DFT results

At the HSE06 on r²SCAN+rVV10 geometries level, an unsupported (100) nanosheet comprising 2 cationic layers of c-HfO₂ (Fm-3m) (clean surface, symmetry-constrained) (remark: not checked against measurements) shows a bulk energy of the parent phase with respect to monoclinic P21/c bulk of 237.2 meV per cation.